Simulation summary

compound & space group & system & method & remark & result \\
\hline
Au2In2Sn & P-3m1 & - & rMS-RPBEl & doubtful: the k-mesh, or the interpolation on it, may be too coarse & DOS near EF (about ±0.2 eV) 0.375 states/eV per atom \\
Hf2VIn & P4/mmm & biaxial ε∥ = +1%, (001) plane & r2SCAN & - & DOS near EF (about ±0.2 eV) 1.009 states/eV per atom; average Fermi velocity 2.920 10⁵ m/s; strain energy Es 1.646 meV per atom; average in-plane stress (tensile positive) 1.317 GPa \\
VHfCN & R3m & - & LDA & - & DOS near EF (about ±0.2 eV) 0.443 states/eV per atom; average Fermi velocity 4.049 10⁵ m/s \\
L21 VCo2Si & - & - & WC & - & DOS near EF (about ±0.2 eV) 1.135 states/eV per atom; average Fermi velocity 1.810 10⁵ m/s; spin polarization around the Fermi energy 18.38 %; largest local spin magnetic moment μ_spin 0.990 μB \\
Hf2TeSe & P-6m2 & - & AM05 & - & DOS near EF (about ±0.2 eV) 0.300 states/eV per atom; average Fermi velocity 4.423 10⁵ m/s \\
FePtPdNi5 & P4/mmm & - & TM & - & DOS near EF (about ±0.2 eV) 1.000 states/eV per atom; spin polarization around the Fermi energy -59.74 %; largest local spin magnetic moment μ_spin 2.918 μB \\
Mg3LaSc2 & P4/mmm & - & vdW-DF-cx & - & DOS near EF (about ±0.2 eV) 1.131 states/eV per atom \\
6R-TaSe2 & - & (0001) biaxial strain, ε∥ = +1%, ε⊥ = 0 & BEEF-vdW & - & DOS near EF (about ±0.2 eV) 0.648 states/eV per atom \\
CuMn2Se4 & C2/m & - & HISS & - & DOS near EF (about ±0.2 eV) 0.277 states/eV per atom; spin polarization around the Fermi energy 99.97 %; largest local spin magnetic moment μ_spin 4.373 μB \\
ZrFeBC & P4/nmm & - & PBEsol & not the ground state & DOS near EF (about ±0.2 eV) 0.361 states/eV per atom; spin polarization around the Fermi energy -42.26 %; largest local spin magnetic moment μ_spin 1.401 μB; MCA energy (positive for easy-axis anisotropy) 0.058 meV per atom; magnetocrystalline anisotropy energy density (positive for an easy axis) 0.877 MJ/m³; μ_orb of the most magnetic element 0.047 μB \\
Bi3Se4 & R-3m & 2 GPa & HSE06+D3(BJ) & - & DOS near EF (about ±0.2 eV) 0.314 states/eV per atom \\
TiPd2 & I4/mmm & at 10 GPa & LDA & - & DOS near EF (about ±0.2 eV) 0.677 states/eV per atom; average Fermi velocity 3.349 10⁵ m/s \\